Crystal; Case; Theory; Remark; Result
reaction Si3H8* + F* → SiH3SiH2SiH2* + HF* on Si-terminated MnP-type RhSi(011) (axes b < a < c) precovered with 10.1 F per nm²; slab cell with a surface area of 1.58 nm²; harmonic transition-state theory on optB88-vdW//rev-vdW-DF2; "the same calculation in rev-vdW-DF2 missed its lab check on clean surfaces' barriers; the surface itself rearranges; the layer rearranges into a lower form than its reference; the layer has a lower arrangement that the search missed; may include a further rebuilding of the surface; only an estimate, as no saddle converged"; "log10 of the forward rate constant in s⁻¹ (200 °C, per site at unit coverages) -14.5; log10 of the forward rate constant in s⁻¹ (300 °C, per site at unit coverages) -9.4; log10 of the forward rate constant in s⁻¹ (400 °C, per site at unit coverages) -5.8"
reaction Ni(CH2CHCH2)(Cp)* → Ni(CH2CHCH2)* + (Cp)* on Al/Ni-terminated NiAl(110) precovered with 5.3 CH3 per nm²; slab cell with a surface area of 0.94 nm²; harmonic transition-state theory on RPBE//rev-vdW-DF2; "the saddle has no imaginary mode on a rigid slab; a lower path may have been missed; DFT didn't follow the whole path; may be too fast, as any rise to the separated fragments isn't counted; the reactant is unbound in this method, so this means little"; "log10 of the forward rate constant in s⁻¹ (200 °C) -9.0; log10 of the forward rate constant in s⁻¹ (300 °C) -5.3; log10 of the forward rate constant in s⁻¹ (400 °C) -2.7"
elementary step Rh(CH2CHCH2)(CO)2* → Rh(CH2CHCH)(CO)2* + H* on RhAl(110) (Al/Rh termination, CH3 precoverage 5.9 nm⁻²); slab cell with a surface area of 1.01 nm²; harmonic transition-state theory on RPBE//rev-vdW-DF2; "the barrier may be too high, as the path starts above the reactants' lowest state; the layer rearranges into a higher form than its reference, and a lower one may exist; may be too fast, as any rise to the separated fragments isn't counted; the reactant is unbound in this method, so this means little"; "log10 of the forward rate constant in s⁻¹ (200 °C) -4.9; log10 of the forward rate constant in s⁻¹ (300 °C) -1.7; log10 of the forward rate constant in s⁻¹ (400 °C) 0.5"
elementary step SiH2Cl2* → SiHCl2* + H* on CoSi(100) (Co/Si termination, PF3 precoverage 4.3 nm⁻²); slab cell with a surface area of 1.17 nm²; harmonic transition-state theory on rev-vdW-DF2; this method missed its lab check on clean surfaces' barriers; "log10 of the forward rate constant in s⁻¹ (200 °C) 11.7; log10 of the forward rate constant in s⁻¹ (300 °C) 12.0; log10 of the forward rate constant in s⁻¹ (400 °C) 12.1; log10 of the backward rate constant in s⁻¹ (300 °C, per site at unit coverages) 10.6; log10 of the reaction probability per collision from the gas (300 °C, if the layer doesn't block it) 0.0"
reaction HI* → H* + I* on Ru(0001) precovered with 1.9 (MeCp) per nm²; slab cell with a surface area of 1.59 nm²; harmonic transition-state theory on RPBE//rev-vdW-DF2; -; "log10 of the forward rate constant in s⁻¹ (200 °C) 10.4; log10 of the forward rate constant in s⁻¹ (300 °C) 10.8; log10 of the forward rate constant in s⁻¹ (400 °C) 11.1; log10 of the backward rate constant in s⁻¹ (300 °C, per site at unit coverages) -7.9"
reaction Al(acac)Cl* → AlCl* + acac* on Al/Cu-terminated η2-CuAl(001) (axes b < c < a); acac: acetylacetonate; harmonic transition-state theory on optB88-vdW//rev-vdW-DF2; the same calculation in rev-vdW-DF2 missed its lab check on barriers; "log10 of the forward rate constant in s⁻¹ (200 °C) -3.3; log10 of the forward rate constant in s⁻¹ (300 °C) 0.0; log10 of the forward rate constant in s⁻¹ (400 °C) 2.3; log10 of the backward rate constant in s⁻¹ (300 °C, per site at unit coverages) 8.3"
Ir(CH2CHCH2)(CO)3* dissociation into Ir(CO)3* and CH2CHCH2* on H-precovered Ir(211) (5.5 H/nm²); slab cell with a surface area of 1.82 nm²; harmonic transition-state theory on r²SCAN+rVV10//rev-vdW-DF2; "the same calculation in rev-vdW-DF2 missed its lab check on clean surfaces' barriers; an adsorbed state may be short-lived; it may split as it lands; the barrier may be far too high, as the path may not begin at the reactant's lowest pose; may be too fast, as any rise to the separated fragments isn't counted"; "log10 of the forward rate constant in s⁻¹ (200 °C) 8.6; log10 of the forward rate constant in s⁻¹ (300 °C) 9.3; log10 of the forward rate constant in s⁻¹ (400 °C) 9.7"
cleavage of CH2* into CH* + H* on a D0₂₃ ZrAl3(110) slab terminated by Al; -; harmonic transition-state theory on RPBE//rev-vdW-DF2; -; "log10 of the forward rate constant in s⁻¹ (200 °C) 0.1; log10 of the forward rate constant in s⁻¹ (300 °C) 2.4; log10 of the forward rate constant in s⁻¹ (400 °C) 4.0; log10 of the backward rate constant in s⁻¹ (300 °C, per site at unit coverages) 6.1"
CH2F2(a) → CHF2(a) + H(a) on the Rh(100) facet; -; harmonic transition-state theory on r²SCAN+rVV10//rev-vdW-DF2; the same calculation in rev-vdW-DF2 missed its lab check on barriers; "log10 of the forward rate constant in s⁻¹ (200 °C) 8.2; log10 of the forward rate constant in s⁻¹ (300 °C) 8.8; log10 of the forward rate constant in s⁻¹ (400 °C) 9.3; log10 of the backward rate constant in s⁻¹ (300 °C, per site at unit coverages) 4.3; log10 of the reaction probability per collision from the gas (300 °C) -3.2"
MoF dissociation (MoF* → Mo* + F*) on Mo3Si(110), Si terminated, at an Si precoverage of 14.8 per nm²; slab cell with a surface area of 1.35 nm²; harmonic transition-state theory on r²SCAN+rVV10//rev-vdW-DF2; "the same calculation in rev-vdW-DF2 missed its lab check on clean surfaces' barriers; the surface itself rearranges; the layer has a lower arrangement that the search missed; the barrier may be too high, as the path starts above the reactants' lowest state; the saddle has no imaginary mode on a rigid slab; a lower path, on which other bonds change too, may exist"; "log10 of the forward rate constant in s⁻¹ (200 °C) 2.6; log10 of the forward rate constant in s⁻¹ (300 °C) 4.3; log10 of the forward rate constant in s⁻¹ (400 °C) 5.5"
AlH(CH3)2(ads) → Al(CH3)2(ads) + H(ads) on Al-terminated RuAl(100), CO-precovered at 11.2 nm⁻²; slab cell with a surface area of 1.07 nm²; harmonic transition-state theory on optB88-vdW//rev-vdW-DF2; "the same calculation in rev-vdW-DF2 missed its lab check on clean surfaces' barriers; an adsorbed state may be short-lived; the surface itself rearranges; the layer rearranges into a higher form than its reference, and a lower one may exist"; "log10 of the forward rate constant in s⁻¹ (200 °C) -10.5; log10 of the forward rate constant in s⁻¹ (300 °C) -6.9; log10 of the forward rate constant in s⁻¹ (400 °C) -4.4"
reaction MoO2(acac)2* → MoO2(CH3C(O)CHC(CH2)O)(acac)* + H* on Mo(321) precovered with 5.4 CO per nm²; 1.67 nm² cell, acac: acetylacetonate; harmonic transition-state theory on rev-vdW-DF2; "this method missed its lab check on clean surfaces' barriers; the surface itself rearranges; the layer rearranges into a higher form than its reference, and a lower one may exist; may be too fast, as any rise to the separated fragments isn't counted"; "log10 of the forward rate constant in s⁻¹ (200 °C) 3.4; log10 of the forward rate constant in s⁻¹ (300 °C) 5.0; log10 of the forward rate constant in s⁻¹ (400 °C) 6.2; log10 of the reaction probability per collision from the gas (300 °C, if the layer doesn't block it) 0.0"
the reaction Ni(CH2CHCH2)(Cp)* → Ni(cyclo[CCHCHCHCH])(CH2CHCH2)* + H* on Ni-terminated δ-Ni2Si(100) (axes b < a < c) precovered with 4.8 I per nm²; 1.05 nm² cell; harmonic transition-state theory on optB88-vdW//rev-vdW-DF2; "the same calculation in rev-vdW-DF2 missed its lab check on clean surfaces' barriers; the layer rearranges into a higher form than its reference, and a lower one may exist; may be too fast, as any rise to the separated fragments isn't counted"; "log10 of the forward rate constant in s⁻¹ (200 °C) -6.4; log10 of the forward rate constant in s⁻¹ (300 °C) -3.2; log10 of the forward rate constant in s⁻¹ (400 °C) -1.0; log10 of the reaction probability per collision from the gas (300 °C, if the layer doesn't block it) -12.1"
SiH2I2(ads) → SiHI2(ads) + H(ads) on Si-terminated CoSi2(111), CO-precovered at 3.6 nm⁻²; slab cell with a surface area of 1.12 nm²; harmonic transition-state theory on r²SCAN+rVV10//rev-vdW-DF2; the same calculation in rev-vdW-DF2 missed its lab check on clean surfaces' barriers; "log10 of the forward rate constant in s⁻¹ (200 °C) 6.5; log10 of the forward rate constant in s⁻¹ (300 °C) 7.6; log10 of the forward rate constant in s⁻¹ (400 °C) 8.3; log10 of the backward rate constant in s⁻¹ (300 °C, per site at unit coverages) 1.0; log10 of the reaction probability per collision from the gas (300 °C, if the layer doesn't block it) -4.7"
CH3N(ads) → CH2N(ads) + H(ads) on Al-terminated Ni2Al3(10-11); -; harmonic transition-state theory on r²SCAN+rVV10//rev-vdW-DF2; the same calculation in rev-vdW-DF2 missed its lab check on barriers; "log10 of the forward rate constant in s⁻¹ (200 °C) 4.4; log10 of the forward rate constant in s⁻¹ (300 °C) 5.9; log10 of the forward rate constant in s⁻¹ (400 °C) 6.9; log10 of the backward rate constant in s⁻¹ (300 °C, per site at unit coverages) 4.7"
reaction [CH3][N]1[SiH]2[N]([CH3])[C]12[CH3]* → cyclo[C(CH3)(NCH3)N(CH3)SiH]* on Ni(111); -; harmonic transition-state theory on r²SCAN+rVV10//rev-vdW-DF2; "the same calculation in rev-vdW-DF2 missed its lab check on barriers; it probably has a faster way to split; only an estimate, as no saddle converged"; "log10 of the forward rate constant in s⁻¹ (200 °C) 2.3; log10 of the forward rate constant in s⁻¹ (300 °C) 3.6; log10 of the forward rate constant in s⁻¹ (400 °C) 4.5; log10 of the backward rate constant in s⁻¹ (300 °C) 12.8; log10 of the reaction probability per collision from the gas (300 °C) 0.0"